First-principles data

DFT (r2SCAN) gives the vacancy–C complex (VW–CS) in tungstenite (tungsten disulfide) [P6$_{3}$/mmc, #194] (2H polytype, at the measured lattice, charge 0, C1 symmetry, local vibrational mode: the 3rd highest of 6) a share of the mode's kinetic energy (on the defect's C) of 0.80, a share of the mode's kinetic energy (on an S 1.79 Å from the defect's C) of 0.09, a share of the mode's kinetic energy (on a nearby S) of 0.05 and an angle of the motion from the c axis (for the defect's C) of 77 degrees.
DFT (r2SCAN) predicts that the H–Sc complex (H$_{\mathrm{i}}$–Sc$_{\mathrm{Hf}}$) in orthorhombic hafnia [Pca2$_{1}$, #29] (charge 0, C1 symmetry, local vibrational mode: the highest of 3, mainly a stretch of O-H) has a share of the mode's kinetic energy (on the defect's H) of 0.94 and a share of the mode's kinetic energy (on an O 0.97 Å from the defect's H) of 0.06.
DFT (r2SCAN) gives the Si–Al complex (SiGe–AlGe) in alpha-quartz germania [P3$_{1}$21, #152] (charge -1, C1 symmetry, local vibrational mode: the 7th highest of 11, in a phonon gap) (remark: may lie within the host's longitudinal optical band) a share of the mode's kinetic energy (on an O 1.64 Å from the defect's Si, the lower in share of 2 such) of 0.05, a share of the mode's kinetic energy (on a nearby Ge, the lower in share of 2 such) of 0.02 and an angle of the motion from the c axis (for the defect's Al) of 52 degrees.
DFT (r2SCAN) gives Ge on C's site next to interstitial C in C [Fd-3m] (charge -2, Cs symmetry, local vibrational mode: the 4th highest of 5 found about its light atoms, mostly of atoms other than the defect's C) (remark: the defect has a further local mode, which wasn't calculated) a share of the mode's kinetic energy (on a C 1.38 Å from the defect's C) of 0.38, a share of the mode's kinetic energy (on a nearby C, the higher in share of 2 such) of 0.23 and a share of the mode's kinetic energy (on a nearby C, the lower in share of 2 such) of 0.10.